Relaxed structures from a DFT study of the reaction O-H* + O-Zr(NEtMe)3* → (O)2Zr(NEtMe)2* + HNEtMe (later ligand exchange; following O-H* + Zr(NEtMe)4 → O-Zr(NEtMe)3* + HNEtMe; the grafted Zr is bonded to one O and two OH of the surface) on hydroxylated α-Al2O3(0001), with 15.3 bridging OH per nm²

They can include metastable forms, forms that only their symmetry keeps from distorting, and reference structures, such as a clean host or a free molecule. Many lattices were held, and may come from another functional. Learned potentials proposed many of the starting structures, and made any amorphous part.

A slab (49 Al, 6 C, 35 H, 2 N, 84 O and 1 Zr atoms), relaxed in r2SCAN+rVV10 with the first 35 atoms held:
177
Lattice="12.5758 0 0 -6.2879 10.891 0 0 0 25" pbc="T T F"
Al 0.001 0 6
Al 8.085 1.556 6
Al 3.594 3.112 6
Al -0.897 4.668 6
Al 7.187 6.224 6
Al 2.696 7.78 6
Al -1.796 9.335 6
O 11.002 0.59 6.137
O 1.299 1.069 6.137
O 3.871 1.453 6.137
O 6.511 2.146 6.137
O 9.383 2.625 6.137
O -0.621 3.009 6.137
O 2.019 3.702 6.137
O 4.892 4.181 6.137
O 7.464 4.565 6.137
O -2.472 5.258 6.137
O 0.401 5.737 6.137
O 2.972 6.121 6.137
O 5.612 6.814 6.137
O -4.091 7.293 6.137
O -1.519 7.677 6.137
O 1.121 8.369 6.137
O 3.994 8.848 6.137
O 6.565 9.233 6.137
O -3.37 9.925 6.137
O -0.498 10.404 6.137
O 2.074 10.788 6.137
Al 5.39 1.038 7.002
Al 0.899 2.594 7.002
Al 8.984 4.149 7.002
Al 4.492 5.705 7.002
Al 0.001 7.261 7.002
Al -4.49 8.817 7.002
Al 3.594 10.373 7.002
Al 2.695 0.519 7.278
Al 10.78 2.075 7.28
Al 6.289 3.631 7.278
Al 1.797 5.189 7.279
Al -2.694 6.741 7.278
Al 5.39 8.298 7.278
Al 0.899 9.854 7.278
O 4.274 0.068 8.278
O 6.786 0.558 8.276
O 9.599 0.932 8.277
O -0.215 1.626 8.281
O 2.295 2.118 8.28
O 5.105 2.486 8.277
O 7.87 3.175 8.279
O 10.384 3.67 8.281
O 0.615 4.045 8.281
O 3.376 4.734 8.278
O 5.89 5.225 8.274
O 8.702 5.596 8.277
O -1.114 6.29 8.279
O 1.396 6.781 8.277
O 4.21 7.155 8.274
O 6.973 7.844 8.279
O -3.094 8.336 8.273
O -0.285 8.711 8.275
O 2.482 9.403 8.275
O 4.994 9.895 8.274
O -4.773 10.268 8.275
Al 0.004 0 9.144
Al 3.593 3.115 9.146
Al -0.894 4.673 9.149
Al 2.695 7.779 9.15
Al -1.797 9.332 9.141
Al 8.085 1.552 9.151
Al 7.191 6.218 9.15
Al 5.385 1.037 9.606
Al 0.898 2.602 9.61
Al 8.979 4.145 9.608
Al 4.492 5.707 9.605
Al -0.001 7.265 9.618
Al -4.49 8.807 9.605
Al 3.591 10.371 9.604
O 2.979 6.355 10.449
O 1.312 8.272 10.45
O 8.36 0.122 10.456
O 11.188 0.472 10.462
O 1.107 0.964 10.464
O 3.858 1.682 10.463
O 6.692 2.029 10.464
O 9.196 2.514 10.464
O -0.619 3.228 10.476
O 2.188 3.605 10.483
O 4.707 4.071 10.452
O 7.461 4.78 10.459
O -2.289 5.143 10.465
O 0.204 5.637 10.479
O 5.805 6.696 10.456
O 8.302 7.177 10.464
O -1.531 7.892 10.461
O 3.819 8.745 10.455
O 6.568 9.453 10.457
O -3.187 9.814 10.451
O -0.687 10.295 10.456
Al 2.691 0.514 11.371
Al 10.779 2.056 11.383
Al 6.288 3.622 11.385
Al 1.818 5.245 11.412
Al -2.691 6.73 11.409
Al 5.403 8.288 11.382
Al 0.904 9.849 11.382
Al 8.06 1.566 11.721
Al 3.577 3.143 11.702
Al -0.948 4.67 11.706
Al 7.159 6.234 11.716
Al 2.709 7.816 11.72
Al -1.816 9.348 11.693
Al 6.259 10.881 11.71
O 4.252 7.315 12.535
O 6.925 0.433 12.594
H 4.815 0.606 12.634
O 9.606 1.083 12.562
O -0.419 1.512 12.633
H 0.418 2 12.615
O 2.393 2.041 12.602
O 5.101 2.643 12.561
O 7.656 3.085 12.625
O 10.526 3.521 12.593
H 8.408 3.704 12.642
O 3.165 4.635 12.609
O 6.037 5.098 12.603
O 8.689 5.756 12.566
O 1.647 6.714 12.619
O 6.777 7.763 12.618
O -2.964 8.234 12.58
H 7.543 8.364 12.622
O -0.277 8.865 12.559
O 2.285 9.336 12.611
O 5.143 9.763 12.602
H 3.024 9.97 12.638
O -4.764 10.446 12.559
O -2.227 10.881 12.601
O 0.588 4.452 12.673
H 3.878 5.289 12.703
O -1.361 6.166 12.674
H 1.011 3.707 13.11
H 7.268 0.139 13.443
H 6.434 4.817 13.432
H 5.522 9.469 13.435
H 9.767 1.328 13.474
H 2.757 1.768 13.451
H 5.263 2.906 13.468
H -1.705 3.269 13.453
H 8.872 5.971 13.481
H 4.39 7.494 13.465
H -2.71 8.043 13.485
H -0.295 9.126 13.514
H -4.599 10.667 13.476
Zr 0.139 6.717 13.844
H -0.362 3.662 14.737
H -2.548 9.811 14.829
H 2.204 3.541 14.888
N -0.2 8.407 15.142
H 1.654 9.373 15.147
H 1.316 2.131 15.544
N 0.39 5.443 15.523
H -1.987 7.394 15.495
C 0.211 4.005 15.603
C 1.516 3.202 15.672
C 0.708 9.388 15.7
H 0.315 10.419 15.651
C -1.435 8.268 15.894
C -2.353 9.492 15.858
H -3.304 9.276 16.354
H -1.896 10.337 16.38
H -0.403 3.754 16.488
H 2.018 3.331 16.633
C 0.897 5.94 16.792
H 0.968 7.028 16.78
H 0.934 9.195 16.765
H -1.226 8.005 16.948
H 1.901 5.554 17.029
H 0.24 5.655 17.632

A slab (49 Al, 6 C, 35 H, 2 N, 84 O and 1 Zr atoms), relaxed in r2SCAN+rVV10 with the first 35 atoms held:
177
Lattice="12.5758 0 0 -6.2879 10.891 0 0 0 25" pbc="T T F"
Al 0.001 0 6
Al 8.085 1.556 6
Al 3.594 3.112 6
Al -0.897 4.668 6
Al 7.187 6.224 6
Al 2.696 7.78 6
Al -1.796 9.335 6
O 11.002 0.59 6.137
O 1.299 1.069 6.137
O 3.871 1.453 6.137
O 6.511 2.146 6.137
O 9.383 2.625 6.137
O -0.621 3.009 6.137
O 2.019 3.702 6.137
O 4.892 4.181 6.137
O 7.464 4.565 6.137
O -2.472 5.258 6.137
O 0.401 5.737 6.137
O 2.972 6.121 6.137
O 5.612 6.814 6.137
O -4.091 7.293 6.137
O -1.519 7.677 6.137
O 1.121 8.369 6.137
O 3.994 8.848 6.137
O 6.565 9.233 6.137
O -3.37 9.925 6.137
O -0.498 10.404 6.137
O 2.074 10.789 6.137
Al 5.391 1.038 7.002
Al 0.899 2.594 7.002
Al 8.984 4.149 7.002
Al 4.492 5.705 7.002
Al 0.001 7.261 7.002
Al -4.491 8.817 7.002
Al 3.594 10.373 7.002
Al 2.695 0.517 7.279
Al 10.779 2.073 7.278
Al 6.291 3.631 7.277
Al 1.797 5.188 7.276
Al -2.694 6.744 7.278
Al 5.391 8.299 7.281
Al 0.899 9.855 7.278
O 4.276 0.068 8.278
O 6.788 0.559 8.274
O 9.599 0.931 8.278
O -0.216 1.62 8.28
O 2.295 2.112 8.273
O 5.109 2.489 8.276
O 7.871 3.179 8.277
O 10.382 3.667 8.276
O 0.613 4.042 8.279
O 3.381 4.734 8.276
O 5.892 5.228 8.276
O 8.704 5.6 8.275
O -1.113 6.29 8.278
O 1.399 6.783 8.277
O 4.208 7.155 8.279
O 6.972 7.849 8.279
O -3.093 8.341 8.275
O -0.284 8.712 8.276
O 2.479 9.402 8.279
O 4.99 9.892 8.281
O -4.776 10.27 8.28
Al 8.087 1.555 9.148
Al 3.597 3.107 9.139
Al 7.194 6.227 9.149
Al -0.906 4.664 9.151
Al 2.697 7.784 9.156
Al -1.8 9.337 9.151
Al 6.286 10.887 9.159
Al 5.391 1.035 9.607
Al 0.893 2.585 9.598
Al 8.986 4.151 9.607
Al 4.504 5.71 9.602
Al -0.007 7.271 9.598
Al -4.493 8.823 9.614
Al 3.589 10.369 9.613
O 2.219 3.59 10.439
O 0.216 5.625 10.444
O 8.356 0.12 10.46
O 11.183 0.477 10.469
O 1.102 0.973 10.474
O 3.872 1.677 10.454
O 6.699 2.037 10.456
O 9.192 2.519 10.46
O -0.617 3.22 10.47
O 4.71 4.079 10.468
O 7.47 4.793 10.453
O -2.274 5.133 10.463
O 2.97 6.336 10.453
O 5.806 6.707 10.456
O 8.305 7.187 10.457
O -1.521 7.902 10.457
O 1.304 8.254 10.462
O 3.8 8.735 10.468
O 6.566 9.462 10.473
O -3.192 9.821 10.467
O -0.684 10.297 10.458
Al 1.793 5.177 11.271
Al 2.687 0.535 11.415
Al 10.754 2.067 11.383
Al 6.312 3.641 11.382
Al -2.685 6.725 11.379
Al 5.388 8.297 11.399
Al 0.897 9.848 11.381
Al 12.553 0.023 11.733
Al 8.046 1.574 11.718
Al 3.627 3.106 11.703
Al -0.859 4.662 11.735
Al 7.173 6.254 11.714
Al 2.662 7.785 11.743
Al -1.829 9.363 11.715
O 5.154 2.652 12.533
O 4.223 7.306 12.534
O 6.93 0.437 12.61
O 9.578 1.102 12.563
O 2.489 2.042 12.623
H 1.69 2.593 12.606
O 7.668 3.104 12.619
O -2.027 3.569 12.606
H 8.423 3.719 12.645
O 0.7 4.207 12.621
O 3.182 4.652 12.624
O 6.035 5.121 12.578
H 3.936 5.28 12.643
O 8.71 5.769 12.56
O -1.281 6.214 12.586
O 1.561 6.667 12.638
H -0.583 6.893 12.554
O 6.766 7.767 12.627
O -2.945 8.214 12.592
O -0.286 8.875 12.566
O 2.263 9.318 12.627
O 5.131 9.779 12.602
H 3.026 9.924 12.643
O -4.775 10.486 12.602
O -2.231 10.883 12.607
H 4.8 0.616 12.661
O -0.498 1.521 12.656
H 7.516 8.387 12.668
H 0.106 2.264 12.765
H 7.351 0.146 13.424
H 6.367 4.848 13.437
H 9.768 1.346 13.469
H 5.346 2.738 13.466
H -1.703 3.324 13.478
H 8.848 6.048 13.467
H 4.364 7.4 13.478
H -2.593 7.963 13.451
H -0.133 9.173 13.464
H 5.476 9.492 13.452
H -4.578 10.87 13.46
Zr 1.519 5.4 14.103
H 4.492 4.136 14.77
H -2.514 5.208 14.803
H -1.021 7.244 14.872
H 3.402 8.472 15.027
H 5.332 5.623 15.242
N 3.198 5.665 15.35
C 4.462 4.979 15.466
N 0.048 5.612 15.562
C -2.435 5.847 15.688
C -1.066 6.526 15.7
H -3.24 6.592 15.671
H 4.906 7.806 15.715
C 3.851 8.02 15.92
C 3.088 6.754 16.318
H 2.027 7.014 16.439
H 4.615 4.582 16.484
H 1.139 4.154 16.617
H -2.591 5.228 16.575
H -0.961 7.109 16.634
C 0.226 4.758 16.722
H 3.821 8.767 16.72
H -0.607 4.057 16.876
H 3.437 6.412 17.308
H 0.342 5.345 17.65
